Crystal	Space group	System	Functional	Remark	Result
(101)-oriented α-cristobalite SiO2 with a single-silanol surface concentration of 4.9 × 10¹⁴ cm⁻²	-	surface O atom (bonded to H and Si, and to Ni of the adsorbate; donating an H bond to O; 0.1 Å below the adsorbate-free surface's top heavy atom) beside the adsorbed product of the step O-Ni(acac)* + N2H4 → O-Ni(NHNH2)* + Hacac (earlier: Ni(acac)2 binds at O-H and loses acac as Hacac), surface coverage 0.61 nm⁻²	PBEsol ΔSCF on r²SCAN+rVV10 geometries	its lab check passed, but had no case like this; the product may have lower forms	O 1s core-level binding energy (CLBE, from the surface's pre-adsorption vacuum level, aligned to one measured peak) 539.38 eV; binding energy offset of the oxygen 1s photoemission peak from the substrate's own peak 1.44 eV
amorphous In-Ga mixed oxide with a molar In-to-Ga ratio of 2:1	-	O atom (bonded to 4 In; to 4 In and 1 Ga without the defect; 2.66 Å from the defect) at an O vacancy (charge +2; the missing O was bonded to 4 In; nearest metals In at 1.8 Å, In at 2.3 Å, In at 2.5 Å, In at 2.8 Å and Ga at 3.5 Å)	DFT-r2SCAN	such values missed their lab check; a learned potential made the glass; includes a lasting rearrangement of the glass; the sign means little, as η is near 1	¹⁷O C_Q 2.98 MHz; EFG asymmetry parameter η 0.91
bare 4H-SiC(11-20)	-	Cl atom (bonded to Hf; Cl-Hf 2.32 Å) of intact adsorbed HfCl4, coverage 0.93 per nm²	PBEsol ΔSCF on r²SCAN+rVV10 geometries	not checked against measurements	chemical shift ΔE_b of the chlorine 2p3/2 binding energy relative to chlorine bonded to hafnium in HfCl4 vapour -1.38 eV
bare tetragonal SrTiO3(001), SrO-ended	-	ordered monolayer of the carboxylic acid C9H18O2 (R-COOH → RCOO* + H*, R = octyl, H* on a surface anion)	optB88-vdW on rev-vdW-DF2 geometries	this kind of calculation missed its lab check	grafting density that minimizes the energy per molecule (candidates 3.3 and 4.95) 3.30 molecules/nm²
gas-phase reaction ZrCpCl3 → ZrCpCl2 + Cl	-	-	a collision-limit estimate on CCSD(T)//PBE0-D3(BJ)	not checked against measurements	log10 k_∞ (s⁻¹), upper bound, 200 °C -33.2; log10 k_∞ (s⁻¹), upper bound, 300 °C -24.5; log10 k_∞ (s⁻¹), upper bound, 400 °C -18.4
BN	F-43m	Mg on B's site next to a vacancy of N, charge -2, atom: N with 3 B at 1.49 to 1.51 Å and 1 Mg at 1.90 Å, 1.9 Å from the defect	DFT-r2SCAN	the ground state's spin is unsure	ground-state Bader charge of N -2.23 e; Bader charge difference Δq of N (defective minus pristine crystal) -0.04 e
Br-doped Σ5 (310)[001] symmetric tilt grain boundary of bcc Mo	-	Mo substitutional site, 1.2 Å off the boundary plane, 1 solute/0.78 nm²	DFT-r2SCAN	this method missed its lab check	segregation energy ΔE_seg from a bulk Mo substitutional site (negative if bound) -1.45 eV
bare Ru(0001)	-	band of the in-plane vibration of H bonded to three Ru (mixed with the up-and-down vibration of H bonded to three Ru; the higher in wavenumber of 2 such; one mode per cell) at the reacting site after the step BH3 → BH2* + H*, 1.0 nm² cell	r²SCAN+rVV10	such values missed their lab check in r2SCAN+rVV10; the product may have lower forms	harmonic vibrational frequency 770 cm-1; ω_harm (D in place of H) 545 cm-1
Ir(cyclo[CCHCHCHCH])(cod) adsorbed on Ir(100)	-	cod: 1,5-cyclooctadiene	rev-vdW-DF2	an adsorbate's ring lies on the surface, and has nearly left its metal	Bader net charge Q_ads 0.07 e; work function shift on adsorption at 1 adsorbate per 1.86 nm² -1.16 eV; top harmonic vibrational frequency of the adsorbed species 3120 cm-1
polar orthorhombic (Pca21) HfO2 with Sc on 12.5% of the cation sites and compensating vacancies on 3.12% of the O sites	-	Hf28Sc4O62 SQS (one configuration), (111) film strained biaxially by +2%, collective polarization reversal, anions crossing the cation planes, Pbcm-mediated	r²SCAN+rVV10	-	volume per cation at the transition state 33.43 Å3; computed energy band gap (at the transition state) 4.07 eV
(-111)-oriented monoclinic HfO2 with a hydroxylated surface holding 2.3 terminal OH, 2.3 bridged OH and 2.3 H2O per square nanometre	-	N atom (bonded to 2 C and Hf; N-C 1.44 to 1.46 Å, N-Hf 2.04 Å) of intact adsorbed Hf(NMe2)4, surface coverage 0.76 nm⁻²	r²SCAN+rVV10	at best metastable, as a reacted form is lower; a bond of the surface opens	height along the surface normal, measured from the adsorbate-free slab's topmost heavy atom 1.2 Å
gaseous Si(CF3)Cl3	-	name: trichloro(trifluoromethyl)silane	binary-encounter-Bethe (BEB) theory on G0W0 levels//ωB97X-D3(BJ)	not checked against measurements	Maxwell-averaged electron ionisation rate coefficient ⟨σv⟩ at T_e = 2 eV 1.3e-16 m³/s; Maxwell-averaged electron ionisation rate coefficient ⟨σv⟩ at T_e = 3 eV 1.6e-15 m³/s; Maxwell-averaged electron ionisation rate coefficient ⟨σv⟩ at T_e = 5 eV 1.4e-14 m³/s; Maxwell-averaged electron ionisation rate coefficient ⟨σv⟩ at T_e = 10 eV 9.2e-14 m³/s
nitrogen-vacancy–hydrogen complex near the interface of Si3N4-capped polar Al0.25Ga0.75N	-	1.2 Å into amorphous Si3N4 from interface 1 (metal-polar Al0.25Ga0.75N(0001)/Si3N4)	HISS	one site in one model; the passivant doesn't stay bonded at the defect; its depth differs with its charge; the same calculation in HSE06 missed its lab check	energy of the +4/+2 transition level relative to the valence-band edge of Al0.25Ga0.75N 1.03 eV; energy of the +2/0 transition level relative to the valence-band edge of Al0.25Ga0.75N 2.66 eV
β-Si3N4(0001) with 6.0 NH2 and 6.0 NH per nm²	-	etch step (*N)SiF3 + COF2(g) → *N(COF) + SiF4(g) (COF2 breaking the last Si-N back bond; once the site has reacted with 2 HF; the site also has a dative bond), 1.50 nm² cell	HSE06-D3(BJ)//r²SCAN+rVV10	other bonds change too; the reference surface relaxed to a lower form	computed E_g (thin slab with surface states, after the step, any gaseous product desorbed) 4.45 eV; top of the slab's occupied states relative to vacuum at the end of the step, with any evolved gas removed -5.27 eV; lowest unoccupied energy level of the slab relative to vacuum after the reaction step and removal of any gaseous product -0.82 eV
wurtzite aluminum nitride	-	vacancy–Y complex (v_N–Y_Al), charge 0, spin 1/2, about Cs symmetry, nucleus: N with 3 Al at 1.86 to 1.87 Å and 1 Y at 2.26 Å, 2.26 Å from the atom with the most spin	DFT-HSE06	-	smallest-magnitude principal value of the ¹⁴N hyperfine tensor -1.21 MHz; intermediate-magnitude principal value of the ¹⁴N hyperfine tensor 1.39 MHz; largest-magnitude principal value of the ¹⁴N hyperfine tensor -1.39 MHz; core spin-polarisation contribution to the ¹⁴N Fermi contact term -0.46 MHz
adsorbed CHNH → adsorbed CNH + adsorbed H on θ-CuAl2(101) with Al/Cu termination	-	-	harmonic transition-state theory on r²SCAN+rVV10//rev-vdW-DF2	the same calculation in rev-vdW-DF2 missed its lab check on barriers	log10 of the rate constant of the forward reaction in s⁻¹ at 200 °C -2.7; log10 of the rate constant of the forward reaction in s⁻¹ at 300 °C 0.1; log10 of the rate constant of the forward reaction in s⁻¹ at 400 °C 2.1; log10 k_b (s⁻¹ per site, unit coverages) at 300 °C 4.2
sapphire (aluminum oxide)	-	Ga–Ga complex (Ga_Al–Ga_Al), charge -1, spin 1/2, about C1 symmetry, nucleus: Al with 6 O at 1.80 to 1.99 Å, 3.72 Å from the atom with the most spin	r²SCAN on HSE06 geometries	this charge is never the stable one	²⁷Al C_Q -4.80 MHz; N↑ − N↓ in the atom's Voronoi cell 0.003 electrons
regular Si-O bond near the a-La2O3/a-SiO2 interface	-	2.7 Å into the amorphous SiO2 from interface 1, total charge 0, reaction: Si-O + NH3 → Si-NH2 + H-O	HISS	one path at one site in one model; not checked against measurements	barrier for the forward reaction 2.80 eV; reverse reaction barrier 2.89 eV; total-energy change from initial to final state -0.09 eV
gaseous RuMeF2	-	name: difluoro(methyl)ruthenium	G0W0@ωB97X-D3(BJ)//ωB97X-D3(BJ)	not checked against measurements	binding energy of occupied level 1, counted from the highest, with levels of like energy grouped 9.8 eV; binding energy of occupied level 2, counted from the highest, with levels of like energy grouped 10.5 eV; binding energy of occupied level 3, counted from the highest, with levels of like energy grouped 10.8 eV; binding energy of occupied level 4, counted from the highest, with levels of like energy grouped 11.2 eV; binding energy of occupied level 5, counted from the highest, with levels of like energy grouped 11.7 eV; binding energy of occupied level 6, counted from the highest, with levels of like energy grouped 12.8 eV
single interstitial Zr atom in a-Ti47N33O20	-	starting positions at the largest voids, after relaxation, mean over sites	RPBE on r²SCAN geometries	not checked against measurements; a learned potential made the glass	solution energy referenced to bulk Zr -0.51 eV
amorphous In-Ga oxide (In:Ga = 1:5)	-	Ga atom (bonded to 5 O; 3.87 Å from the defect) at an O vacancy holding two H (charge +2; as one H on metal and a hydroxyl; the missing O was bonded to 3 Ga; nearest metals Ga at 1.9 Å, Ga at 1.9 Å, Ga at 3.1 Å, Ga at 3.8 Å and Ga at 3.9 Å)	DFT-r2SCAN	not checked against measurements; a learned potential made the glass; without the cell's charged background, about 0.2 eV higher per unit of positive charge; with the core hole its sign may differ	Ga 1s binding energy shift in the initial-state approximation, relative to the Ga mean in the pristine film 0.00 eV; Ga 1s binding energy shift in the initial-state approximation, relative to the same atom without the defect 0.36 eV
monoclinic zirconium dioxide	#14	O–Hf complex (O_i–Hf_Zr), charge +1, spin 1/2, about C1 symmetry, nucleus: Zr with 7 O at 2.07 to 2.27 Å, 3.23 Å from the atom with the most spin	DFT-HSE06	this charge is never the stable one; the isotropic part is numerically unsure by about 3 MHz; the isotropic part lacks core polarization	isotropic hyperfine parameter a for zirconium-91 3.12 MHz
clean TiN(100)	-	C atom (bonded to 3 H and C) of intact adsorbed RuCpEt(CO)2, surface coverage 0.86 nm⁻²	r²SCAN ΔSCF on r²SCAN+rVV10 geometries	its lab check passed, but had no case like this; the hole is probably overscreened in this small cell	C 1s BE (vs. E_F, one-point calibration to experiment) 285.55 eV
bilayer of H-WSeTe (Te-W-Se from the bottom) on H-WSeTe (Se-W-Te from the bottom) with its upper layer shifted 7/12 of the cell's long diagonal from AbA AcA stacking	-	sites lettered from the bottom, anions in capitals, AbA BaB is at 1/3	r²SCAN+rVV10	not checked against measurements	ΔE relative to AbA BaB stacking 43.26 meV per unit cell; interlayer separation measured between the facing planes of atoms 3.864 Å